Simulation summary

- S diffusion along the symmetric tilt grain boundary of hcp Ru with boundary plane (11-24) and tilt axis [1-100]: RPBE (remark: the same calculation in r2SCAN missed its lab check) activation energy including any defect formation (along [1-100]) 1.89 eV, activation energy including any defect formation (along [22-4-3]) 1.83 eV
- clean InAs(110) surface, etch step PF3(g) → F (on 1 In) + PF2 (on 1 As) (PF3 breaking its P-F bond), A_cell = 1.57 nm²: transition-state theory on RPBE//r²SCAN+rVV10 (remark: not checked against measurements; the saddle may be that of another motion) log10 of the rate of crossing the barrier in s⁻¹ (from the gas at 1 Torr, per free site, 25 °C) -13.6, log10 of the rate of crossing the barrier in s⁻¹ (from the gas at 1 Torr, per free site, 250 °C) -7.2, log10 of the rate of crossing the barrier in s⁻¹ (from the gas at 1 Torr, per free site, 600 °C) -3.5
- Si2N2O (space group Cmc2_1, orthorhombic), silicon-site nickel (NiSi), charge 0, spin 2, about C1 symmetry, nucleus: Si with 1 O at 1.61 Å and 3 N at 1.71 to 1.75 Å, 3.09 Å from the atom with the most spin: DD-PBE0 on HSE06 geometries (remark: the isotropic part lacks core polarization) isotropic ²⁹Si hyperfine coupling a 6.49 MHz, axial ²⁹Si hyperfine coupling b (A∥ = a + 2b) -0.26 MHz
- a-InGaO (In:Ga = 1:2), Ga atom (bonded to 5 O at 1.83 to 2.00 Å), quenched structure 4, no defects: LAK on r²SCAN geometries (remark: such values missed their lab check; a learned potential made the glass) quadrupole coupling C_Q of ⁷¹Ga -14.0 MHz
- A-type La2O3, fluorine–strontium complex (FO–SrLa), charge +1, spin 1/2, on the O site with 6 La at a mean 2.73 Å, about C1 symmetry, nucleus: O with 4 La at 2.36 to 2.52 Å, 2.98 Å from the atom with the most spin: r²SCAN on HSE06 geometries (remark: a lower, rearranged state exists) quadrupole coupling eQVzz/h of ¹⁷O -1.91 MHz, net spin on the atom (in its Voronoi cell) 0.079 electrons
- atomic O on the Si-terminated C49-TiSi2(021) surface, axes a < c < b, 1.2 O atoms/nm², most stable site: RPBE on rescaled rev-vdW-DF2 geometries (remark: the same calculation in rev-vdW-DF2 missed its lab check on pure metals; the real surface would probably be partly covered by its own adatoms) adsorption energy (O taken from gaseous H2O minus H2, negative if exothermic) -0.91 eV
- reactant complex of the gas-phase abstraction Co(Me-amd)2 + H → Co(CH3NC(CH2)NCH3)(Me-amd) + H2, quintet; Me-amd: N,N'-dimethylacetamidinate: PW6B95-D3(BJ)//ωB97X-D3(BJ) (remark: not checked against measurements) enthalpy at 298 K relative to the separated reactants -2.1 kJ/mol
- wurtzite ZnO, zinc-site palladium (PdZn), charge +1, spin 3/2, about C3v symmetry, nucleus: O with 4 Zn at 1.96 to 1.97 Å, 5.0 Å from the atom with the most spin, mean of 3 alike: r²SCAN on HSE06 geometries (remark: in a test radical the isotropic part was over 25% off the all-electron value) isotropic ¹⁷O hyperfine coupling a -0.96 MHz, axial ¹⁷O hyperfine coupling b (A∥ = a + 2b) -0.57 MHz
- amorphous In-Ga-Zn-O (In:Ga:Zn = 2:3:1), Ga atom (bonded to 4 O; 3.62 Å from the defect) at an O vacancy (charge 0; the missing O was bonded to 2 In, 1 Ga and 1 Zn; nearest metals Zn at 1.6 Å, Ga at 1.7 Å, In at 2.4 Å, In at 2.6 Å and In at 3.5 Å): LAK on r²SCAN geometries (remark: such values missed their lab check; a learned potential made the glass) quadrupole coupling C_Q of ⁷¹Ga -7.5 MHz
- w-AlN, lithium–titanium complex (LiAl–TiAl), charge -1, atom: Ti with 4 N at 1.83 to 1.99 Å, part of the defect: PBEsol ΔSCF on r²SCAN geometries (remark: such values missed their lab check, which had only other elements) core-level Ti 2p binding-energy shift (relative to Ti on Al's site at charge +1) -1.20 eV
- intermetallic Ru2Al3 (space group I4/mmm, tetragonal), B(i) diffusion, rate-limiting saddle for diffusion confined to the (001) plane, B bonded to 2 Ru and 3 Al, with host Al atoms pushed off their ideal sites: r²SCAN (remark: rough, from a coarse k-mesh) relaxation volume 11.7 Å³
- thermal (plasma-free) ALD of Mo on Mo(111), MoOCl4 + Si2H6 chemistry, doses: 10 Pa for 2 s then 100 Pa for 10 s, with 5 s purges: a mean-field microkinetic model on rev-vdW-DF2 (worse than guessing on published processes) (remark: this model missed its lab check; some by-products' volatility is assumed; no growth of Mo, with solid MoSi2 favoured; that may be false, as this functional puts deposition too far uphill) net Mo growth per cycle (200 °C) 0.0077 atoms/nm²